{"formula": "ScSn₂", "sg": "P6₂22, hexagonal", "case": "(112̄0) surface plane", "xc": "DFT (r2SCAN)", "work function φ [eV]": 3.8}